Calculated properties

According to vdW-DF-cx, Mn2FeAl (Fm-3m) (remark: not the ground state) has a magnetic moment of 1.75 Bohr magnetons per atom.

At the DFT (r2SCAN) level, neutral antisite Zr on the Hf sublattice (ZrHf) (next to 9 Hf and 5 Pd) in ordered Hf1.5Zr0.5Pd (P4mm) (24-atom cell, chemical potentials of the pure elements) shows a ΔE_f of 0.04 eV.

At the DFT (r2SCAN) level, P-site Sb (SbP) in hexagonal BiPO4 (P3_121) (1/6 substitution) shows a calculated maximum bandgap in the neighbourhood of the Fermi energy of 3.513 eV and a calculated energy gap between occupied and unoccupied states of 3.513 eV. Measurements on undoped BiPO4 (phase not stated) find an optical gap of 4.2 eV (Tauc-type extrapolation, hydrothermal powder, UV-Vis diffuse reflectance).

At the DFT (PBEsol) level, a (110)-oriented GaZn2Au surface (P4/mmm) (9.8 Å thick film) shows a DOS within ~0.2 eV of E_F of 0.241 states/eV per atom.

According to LAK, Zn2MgP2 (P-3m1) has a calculated electronic band gap of 1.16 eV.

According to MACE-MPA-0 (machine-learned potential), Pt3Rh (I4/mmm) has an atomic volume of 15.3 Å³ per atom.

According to DFT (PBEsol), Mg3Au2Ag2 (R-3m) (remark: without LO-TO splitting) has a maximum zone-center phonon frequency (no LO-TO splitting) of 260 1/cm.

At the HSEsol level, ZrCu2STe2 (C2/m) shows a calculated electronic band gap of 0.90 eV.

At the MACE-MPA-0 (machine-learned potential) level, W-site Ge (GeW) in Al12W (Im-3) (1/4 substitution) shows an energy of substitution of 2.12 eV.

According to PET-OMat-S (machine-learned potential), a (110)-oriented PdMoHf2 surface (P4/mmm) (4.7 Å thick film) has an E_surf of 1.81 J/m2.

According to hybrid DFT (HSE06), the (100) surface of Zr2TiN (Immm) (4.9 Å film) (remark: doubtful) has an electron work function of 2.81 eV.

At the DFT (r2SCAN) level, ordered In0.25Ga0.25Al0.5Sb (I-4) shows a lattice parameter a of 6.254 Å and a lattice parameter c of 12.52 Å.